compound; case; functional; remark; result
EtCOOH adsorbed on bare NiAl(110); coverage 1.08 per nm², intact; vdW-DF2; -; shortest O(adsorbate)-Al(surface) bond length 2.00 Å
atomic O adsorbed on hydroxylated α-Al2O3(1-102), with 4.1 terminal OH and 4.1 bridging OH per nm²; coverage of 0.82 nm⁻²; r2SCAN+rVV10; a bond of the surface opens; "shortest O(adsorbate)-Al(surface) bond length 1.90 Å; shortest bond length between adsorbate O and surface O 1.49 Å; shortest hydrogen bond donated by surface O-H groups, H···O distance 1.67 Å"